Simulation summary

We ran r2SCAN+rVV10//rev-vdW-DF2 on the reaction Ru(EtCp)(dmpd)* → Ru(cyclo[C(CH2CH2)CHCHCHCH])(dmpd)* + H* on Ru(10-11) (dmpd: 2,4-dimethylpentadienyl) (remark: the same calculation in rev-vdW-DF2 missed its lab check) and found that its ETS − EIS, with the adsorbed reactant as initial state is 0.85 eV and its transition-state energy referenced to the vapor-phase reactant is -1.44 eV. When the reaction NH2* → NH* + H* on N/Ti-terminated TiN(100) is calculated with r2SCAN+rVV10//rev-vdW-DF2 (remark: the same calculation in rev-vdW-DF2 missed its lab check), the ETS − EIS, with the adsorbed reactant as initial state is 1.67 eV. When the reaction MoCp(CO)2(NO)* → Mo(CO)2(NO)* + (Cp)* on Mo(110) precovered with 1.1 (Cp) per nm² (slab cell with a surface area of 1.75 nm²) is calculated with rev-vdW-DF2 (remark: this method missed its lab check on clean surfaces' barriers; it may split as it lands; DFT didn't follow the whole path), the ETS − EIS, with the adsorbed reactant as initial state is 2.68 eV. We ran r2SCAN+rVV10//rev-vdW-DF2 on the reaction CH2CH* → C2H2* + H* on Si-terminated C54-TiSi2(111) (remark: the same calculation in rev-vdW-DF2 missed its lab check) and found that its ETS − EIS, with the adsorbed reactant as initial state is 0.73 eV. We ran r2SCAN+rVV10//rev-vdW-DF2 on PF2O* dissociation to PF2* + O* at the (211) surface of rhodium (remark: the same calculation in rev-vdW-DF2 missed its lab check; the slab's lower magnetic state isn't used) and found that its ETS − EIS, with the adsorbed reactant as initial state is 0.95 eV. We ran r2SCAN+rVV10//rev-vdW-DF2 on the reaction Mo(N(CH3)2)4(NH3)* → Mo(HN(CH3)2)(N(CH3)2)3(NH2)* on Mo/N-terminated β-Mo2N(001) (remark: the same calculation in rev-vdW-DF2 missed its lab check; may include the slab's own magnetism; only an estimate, as no saddle converged) and found that its ETS − EIS, with the adsorbed reactant as initial state is 0.45 eV. We ran rev-vdW-DF2 on the reaction Rh(CH3CH(CH2)CH3)F3* → Rh(CH3CH(CH2)CH3)F2* + F* on Al/Rh-terminated RhAl(110) (remark: this method missed its lab check) and found that its ETS − EIS, with the adsorbed reactant as initial state is 0.35 eV. We ran rev-vdW-DF2 on the reaction CH3C(C)CH* → CH3CC* + CH* on Ni(111) (remark: this method missed its lab check) and found that its ETS − EIS, with the adsorbed reactant as initial state is 0.97 eV. We ran RPBE//rev-vdW-DF2 on the reaction BO* → B* + O* on Si-terminated NiSi2(111) and found that its ETS − EIS, with the adsorbed reactant as initial state is 2.18 eV. We ran r2SCAN+rVV10//rev-vdW-DF2 on *SiCl3F → *SiCl3 + *F on Mo3Si(110) (Si-terminated) (remark: the same calculation in rev-vdW-DF2 missed its lab check; DFT didn't follow the whole path) and found that its ETS − EIS, with the adsorbed reactant as initial state is 0.48 eV and its transition-state energy referenced to the vapor-phase reactant is 0.03 eV. When the reaction CCHCHCHCHC* → CHCHCHCHC* + C* on Ir(111) is calculated with optB88-vdW//rev-vdW-DF2 (remark: the same calculation in rev-vdW-DF2 missed its lab check), the ETS − EIS, with the adsorbed reactant as initial state is 1.79 eV. When the surface reaction SiI3CH2CHCH2(a) → CH2CHCH2(a) + SiI3(a) over Si-terminated IrSi(011) (axes b < a < c) is calculated with RPBE//rev-vdW-DF2 (remark: the reactant is unbound in this method, so this means little), the ETS − EIS, with the adsorbed reactant as initial state is 0.72 eV.